[HSE06 on r2SCAN+rVV10 geometries] silicon-doped, cation-deficient AlN, hexagonal BN-like polymorph with planarity enforced, 6.25% dopant and 2.08% compensating vacancies on cation sites, Al44Si3N48 SQS supercell, one configuration, coherent with wurtzite (0001) at -2% biaxial strain (remark: not checked against measurements): valence-band maximum (VBM) position vs. that of the WZ film, with energies lined up at the anions = -0.04 eV, conduction band minimum relative to that of the wurtzite film, aligned at the anions = 0.54 eV
[HSE06 on r2SCAN+rVV10 geometries] layered hexagonal (held flat) AlN with Mg on 16.7% of the cation sites and Si on 16.7% of the cation sites, clamped to the wurtzite phase's (0001) plane at -3% biaxial strain, one quasi-random Al32Mg8Si8N48 cell (remark: not checked against measurements): valence-band maximum (VBM) position vs. that of the WZ film, with energies lined up at the anions = 0.34 eV, conduction band minimum relative to that of the wurtzite film, aligned at the anions = -0.09 eV
[HSE06 on r2SCAN+rVV10 geometries] layered hexagonal (held flat) AlN with Zn on 8.33% of the cation sites and Ti on 8.33% of the cation sites, clamped to the wurtzite phase's (0001) plane at -1% biaxial strain, one quasi-random Al40Zn4Ti4N48 cell (remark: not checked against measurements): valence-band maximum (VBM) position vs. that of the WZ film, with energies lined up at the anions = 1.02 eV, conduction band minimum relative to that of the wurtzite film, aligned at the anions = 0.36 eV